DFT results

MACE-MPA-0 (machine-learned potential) predicts that Al₇AsSb₆ [I-4m2] has a shear modulus (Hill average) of 25.58 GPa, a Young's modulus (Hill average) of 66.51 GPa, an elastic constant C11 of 94.36 GPa, an elastic constant C12 of 27.83 GPa, an elastic constant C13 of 44.42 GPa and an elastic constant C33 of 77.03 GPa.
r²SCAN+D3(BJ) gives IBr₃ [P-1] (at 3 GPa) a hole mass (harmonic mean over directions) of 1.660 m_e.
MEAM (force field) predicts that Mn3CoNi4 [P4/mmm] (+1.5% biaxial strain in the (001) plane) has a volume of 12 Å³/atom.
DFT-PBEsol gives Ir₄SiGe [Pmn2₁] a volume of 14 Å³/atom.
WC gives ZnBaO₂ [P3₁21] (-1% axial strain in the [0001] direction) a hole mass (harmonic mean over directions) of 2.876 m_e.
DFT (r2SCAN) gives NbTa₃O₁₀ [P1] a lattice constant a of 4.877 Å, a lattice constant b of 5.547 Å, a lattice constant c of 6.862 Å, a density of 7.841 g/cm³, a mean distance to the nearest neighbour of 1.887 Å and a shortest distance from O to its first shell of neighbours of 1.810 Å.
DFT-PBEsol predicts that AgLiWO4 [I-4] has a density of 5.527 g/cm³, a mean distance to the nearest neighbour of 1.891 Å, a lattice constant a of 5.041 Å, a lattice constant c of 8.574 Å and a mean distance from the Ag site to its 4 nearest neighbours of 2.304 Å.
rVV10 gives C₇H₈O₂Te [P-1] a lowest optical phonon at the zone centre (negative if imaginary) of 29.71 cm⁻¹.